DFT results

- Ga4Sb3As (P-43m, No. 215): RPBE density of states N(E) averaged over approximately E_F ± 0.4 eV 0.037 states/eV per atom
- elemental silver (111), 7.2 Å film: SCC-DFTB (tight binding) specific surface energy 1.1 J m-2 [observed: Ag (Fm-3m): mean surface energy 1.14 J/m² (crystal-vapour)]
- Li4AgCl5 (I4/mmm), (100) surface, 3.7 Å film: HSE06 calculated band gap 4.8 eV
- Sn3Se2S2O2, nanosheet: PBE electron affinity 4.6 eV
- GeSSe (P3m1, No. 156), nanosheet, 1 layer: HSE06+D3(BJ) calculated band gap 0.7 eV
- W2Si3Ge (Amm2), (010) surface, 6.9 Å film: r²SCAN (remark: doubtful) density of states N(E) averaged over approximately E_F ± 0.2 eV 0.583 states/eV per atom
- Fe3Co2Al (P4/mmm, No. 123), neutral V_Fe defect (8-fold site), 24-atom cell, from the pure elements: PBEsol ΔE_f 1.7 eV
- NaLi3H8N4 (C2, No. 5): PBEsol calculated band gap 2.6 eV
- Ga2Al2GeO8 (C2/m): PBE (remark: doubtful: it includes the strain energy of another functional's geometry) formation energy -2.2 eV per atom
- Ti2CSi (Pmc2_1, No. 26): r²SCAN volume per atom 12 Å^3/atom
- orthorhombic NiGe (Pnma), (100) surface, 5.4 Å film: PBE workfunction 4.5 eV
- Ga8Se7S (P1, No. 1), neutral V_Ga defect (site 1 of 8), 32-atom cell, from the pure elements: PBE+D3 (remark: doubtful: it includes the strain energy of another functional's geometry) ΔE_f 2.2 eV
- Fe2Ni3, (100) thin film, about 7 Å thick ({211} on the underlying cubic axes), with Mn for the outermost Fe: PBE density of states N(E) averaged over approximately E_F ± 0.2 eV 0.859 states/eV per atom, spin polarization near the Fermi level -59.97 %, maximum atom-resolved spin moment 4.080 μB
- Ti2Te2P (R-3m, No. 166), nanosheet, 1 layer: PBE+D3(BJ) formation energy -0.9 eV per atom
- In2GaSn3 (I-4m2, No. 119): PBE volume per atom 27 Å^3/atom
- copper, (0001) thin film, about 14 Å thick: LDA density of states N(E) averaged over approximately E_F ± 0.2 eV 0.311 states/eV per atom